ZnGeN₂ in R3m, Ag on the Zn site, 14.3% Ag; WC; calculated E_LUMO − E_HOMO: 0.000 eV
MgZnCl₄ in P4̄m2, Se on the Cl site (next to 2 Zn), 3.12% Se; PBE0@PBE; calculated E_LUMO − E_HOMO: 3.016 eV; total spin moment m_s of the cell: 1 Bohr magnetons; maximum atom-resolved spin moment: 0.372 Bohr magnetons
Ge₂SSe in Cm; HSE06@PBE (remark: doubtful: the step to a band edge, which was taken from another method's bands, may not hold here); calculated E_LUMO − E_HOMO: 0.126 eV
LaBi₂FeO₆ in R3, neutral Bi vacancy defect (3-fold site), 30-atom cell; hybrid DFT (HSE06); calculated E_LUMO − E_HOMO: 0.412 eV; total spin moment m_s of the cell: 6 Bohr magnetons; maximum atom-resolved spin moment: 2.757 Bohr magnetons
rock-salt SnSe in Fm-3m; DFT-LDA; calculated E_LUMO − E_HOMO: 0.017 eV
BiSb₃Te₆ in Cm, neutral Te vacancy defect (site 4 of 6), 30-atom cell; PBEsol+D3; calculated E_LUMO − E_HOMO: 0.120 eV
InTe in P6₃/mmc, As on the Te site, 25% As; DFT-LDA; calculated E_LUMO − E_HOMO: 0.000 eV
BiSb₃Se₂Te₄ in Cm, Ge on the Sb site (site 3 of 3), 1 in 9; PBE+D3(BJ); calculated E_LUMO − E_HOMO: 0.000 eV
WMo₃S₈ in Imm2, Fe on the Mo site (site 1 of 2), 1 in 6; HSEsol; calculated E_LUMO − E_HOMO: 0.034 eV; total spin moment m_s of the cell: 2 Bohr magnetons; maximum atom-resolved spin moment: 2.923 Bohr magnetons
In₂Ga₂Se₃Te in P3m1; PBE+D3(BJ); calculated E_LUMO − E_HOMO: 0.016 eV
GaAlAs₂ in P3m1, Ge on the Al site (site 2 of 3), 8.33% Ge; DFT (PBEsol) (remark: doubtful: the moment doesn't fit the electron count, so bands are partly filled on this k-mesh); calculated E_LUMO − E_HOMO: 0.000 eV
antiperovskite Sr₃PbO, neutral Pb vacancy defect, 40-atom cell; optB86b-vdW (remark: doubtful: the moment doesn't fit the electron count, so bands are partly filled on this k-mesh); calculated E_LUMO − E_HOMO: 0.000 eV
WMoS2Te2 in P3m1, V substituting for W, 1 in 4; DFT (PBE); calculated E_LUMO − E_HOMO: 0.000 eV
HfPtSi in Pnma, Al on the Si site, 1 in 8; RPBE; calculated E_LUMO − E_HOMO: 0.000 eV
In5GaN6 in P31m, Hg substituting for In (site 2 of 2), 1 in 15; DFT (PBEsol) (remark: doubtful: the moment doesn't fit the electron count, so bands are partly filled on this k-mesh); calculated E_LUMO − E_HOMO: 0.000 eV
Mg5Se2Te3 in C2/m, neutral Te vacancy (site 2 of 2), 40-atom cell; PBE0; calculated E_LUMO − E_HOMO: 0.979 eV; maximum atom-resolved spin moment: 0.000 Bohr magnetons
SnSi₃Ge₄ in P1, neutral Si on the Ge site (site 6 of 8), 32-atom cell; DFT (PBE); calculated E_LUMO − E_HOMO: 0.000 eV
W₃MoO₁₂ in P4mm, neutral W vacancy defect (site 3 of 3), 32-atom cell; DFT (PBE) (remark: doubtful: the moment doesn't fit the electron count, so bands are partly filled on this k-mesh); calculated E_LUMO − E_HOMO: 0.000 eV
SiGe in R3̄m, P on the Ge site (next to 4 Ge), 1 in 16; DFT (PBE); calculated E_LUMO − E_HOMO: 0.000 eV
GeSi₃ in R3̄m, neutral Si vacancy defect (next to 4 Si), 32-atom cell; DFT (PBE); calculated E_LUMO − E_HOMO: 0.000 eV
In₃Ga₃As₅Sb in P3m1, neutral As vacancy defect (site 2 of 5), 48-atom cell; hybrid DFT (HSE06); calculated E_LUMO − E_HOMO: 0.000 eV
Hf₃S₄Se₂ in P3̄m1, Sb on the Se site, 1 in 8; DFT (PBE) (remark: doubtful: the moment doesn't fit the electron count, so bands are partly filled on this k-mesh); calculated E_LUMO − E_HOMO: 0.000 eV
Sc₄AlN₅ in R3̄m; DFT (PBEsol); calculated E_LUMO − E_HOMO: 0.035 eV
Ge₃Si in P3m1, As on the Si site (site 3 of 3), 1 in 9; r2SCAN0 (remark: doubtful: the step to a band edge, which was taken from another method's bands, may not hold here); calculated E_LUMO − E_HOMO: 0.000 eV